Computed values

Task: estimate the r²SCAN result for Y5CoAg2 (space group Pbam).
Answer: E_f -0.15 eV atom⁻¹